Computed values

r²SCAN run on Hf1 P2 Ti2 Zr1 (Pmc2₁, #26) finished: K_0 = 162 GPa
r²SCAN run on Cs1 Hf1 Na1 Te3 (C2/c, #15) finished: aa component of the lattice thermal conductivity tensor at 300 K (BTE with r2SCAN force constants) = 0.39 W/m·K, lattice thermal conductivity along the b axis at 300 K (BTE, r2SCAN) = 0.28 W/m·K, κ_L along c at 300 K (r2SCAN-BTE) = 0.64 W/m·K, phonon mean free path at which the normalized cumulative κ_L reaches 0.5 (BTE with r2SCAN, T = 300 K) = 3.9 nm, κ_L (avg., isotopically pure, 300 K, r2SCAN-BTE) = 0.42 W/m·K, 4-phonon to total scattering rate ratio for heat-carrying modes (phonon BTE, r2SCAN, 300 K) = 22.0 %
r2SCAN with the gap of HSE06, with independent particles run on O5 Sc2 Sr2 (Cmce, #64) finished: largest principal refractive index in the long-wavelength limit = 2.03, oscillator energy in the single-oscillator model of refractive index dispersion = 9.4 eV
r²SCAN run on B2 Cr5 Si1 (I4/mcm, #140) finished: K_0 = 165 GPa
the bands' velocities (r2SCAN, with PBEsol's spin-orbit correction) run on Th2C2As (C2/c) finished: plasma frequency (r2SCAN, with any SOC correction) = 2.90 eV
r2SCAN+U run on As2 Ba2 Cu1 O8 (C2/m, #12) finished: site magnetic moment (max.) = 0.71 μ_B, spontaneous magnetization = 0.00 T, ferromagnetic stabilization energy relative to the lowest competing magnetic order = -10 meV per magnetic atom
HSE06 run on Al1 Cu1 Hg2 Te4 (Pmn2₁, #31) finished: calculated E_g (direct) = 1.01 eV
r2SCAN+rVV10 run on GeSe2 (P-3m1), (11-22) surface finished: γ_surf = 0.2 J m-2
r²SCAN run on Sr2ScTaO6 (P21/c) finished: aa component of the lattice thermal conductivity tensor at 300 K (BTE with r2SCAN force constants) = 3.24 W/m·K, lattice thermal conductivity along the b axis at 300 K (BTE, r2SCAN) = 3.53 W/m·K, κ_L along c at 300 K (r2SCAN-BTE) = 3.29 W/m·K, phonon mean free path at which the normalized cumulative κ_L reaches 0.5 (BTE with r2SCAN, T = 300 K) = 17.7 nm, κ_L (avg., isotopically pure, 300 K, r2SCAN-BTE) = 3.37 W/m·K, 4-phonon to total scattering rate ratio for heat-carrying modes (phonon BTE, r2SCAN, 300 K) = 12.0 %
r²SCAN run on Cu1 Hf5 Pb3 (P6₃/mcm, #193) finished: G = 64 GPa, Young modulus = 162 GPa
r²SCAN run on Ga5 Pt3 Sm2 (Ibam, #72) finished: volume per atom = 19 Å^3/atom
r2SCAN+U run on FeGeO₃ clinopyroxene finished: calculated E_g (direct) = 1.22 eV
r²SCAN run on Cu1 K1 Te3 Zr1 (P2₁/m, #11) finished: crystal density = 5.21 g/cm^3, signed distance to the hull of all other phases (positive above) = -35 meV/atom, cohesive energy of the solid = 3.83 eV atom⁻¹
HSE06 run on As1 Cu1 In2 Te2 (Cm, #8), carriers: electrons finished: HSE06 conduction-band effective mass in the light-mass direction = 0.05 m₀, m_e* (HSE06, heaviest direction) = 0.06 m₀, assured DOS mass m_d* for electrons from HSE06 = 0.05 m₀, electron Fermi-surface complexity factor calculated with the HSE06 hybrid functional = 0.9, assured Fermi surface complexity factor for electrons from HSE06 = 0.9, HSE06 minimum direct CB1–CB2 splitting near the CBM = 1.78 eV
r2SCAN+U run on Fe1 O6 Sr2 U1 (P2₁/c, #14) finished: formation energy = -3.1 eV atom⁻¹
Boltzmann equation in r2SCAN+U, with Ba's mass set to 20 run on Ba1 O8 V3 (P2₁/m, #11), temperature: 300, grain: 50, mass of: Ba, mass: 20.0 finished: average frequency-normalised phonon broadening at 300 K from Boltzmann transport in r2SCAN+U with a modified mass for one element = 7.22 %, coherence fraction κ_C/κ_L at 300 K (r2SCAN+U, BTE, one element's mass changed) = 46.74 %, proportion of heat-carrying phonon scattering caused by 4-phonon interactions at 300 K (Peierls-Boltzmann equation, r2SCAN with a Hubbard U correction, one element assigned a different mass) = 30.9 %, mean free path above which phonons carry half of the heat at 300 K (Boltzmann transport equation, r²SCAN+U, altered mass for one element) = 1.4 nm